Computed values

We ran HSE on C16H38I2N4O2 (P-1, triclinic) and found that its calculated direct band gap is 4.83 eV, its calculated energy gap including spin-orbit interaction is 4.61 eV and its calculated spin-orbit-corrected direct band-gap energy is 4.63 eV. When TeOF2 (Pca21, orthorhombic) is calculated with r2SCAN+rVV10, the ⟨V_Bader⟩(Te) is 16.1 Å3, the ⟨V_Bader⟩(O) is 14.3 Å3 and the ⟨V_Bader⟩(F) is 16.1 Å3. We ran r2SCAN+rVV10 on InGa2Te3 (C2/m, monoclinic) and found that its elastic constant C46 is 8.8 GPa. We ran r²SCAN on Sc2TaCo5B2 (P4/mbm, tetragonal) and found that its calculated bandgap is 0.00 eV. When BaTbPuO6 (P-31c, trigonal) is calculated with r²SCAN (remark: 4f levels left out), the calculated direct band gap is 2.10 eV and the calculated energy gap including spin-orbit interaction is 1.60 eV. When C6H3KN2O4 (Cc) is calculated with r2SCAN+rVV10, the B/G ratio is 2.60, the longitudinal speed of sound is 5.00 km/s, the transverse speed of sound is 2.52 km/s, the average sound velocity is 2.82 km/s, the θD is 376 K and the amorphous limit of the lattice thermal conductivity is 1.1 W m-1 K-1. When LaScNi2Sn2 (P-3m1, trigonal) is calculated with r²SCAN, the Fermi-level density of states is 0.41 per eV per atom. We ran r²SCAN on Mg4Pt2Ag3 (C2/m, monoclinic) and found that its elastic constant C44 is 26.4 GPa, its elastic constant C55 is 24.6 GPa, its elastic constant C66 is 46.2 GPa, its elastic constant C15 is 31.6 GPa, its elastic constant C25 is -28.6 GPa and its elastic constant C35 is -2.3 GPa.